Compound, Space group, Theory, Remark, Highest-frequency Γ mode without LO–TO splitting [cm⁻¹]
Al10 Nb1 W1, P312, HSE06, without LO-TO splitting, 400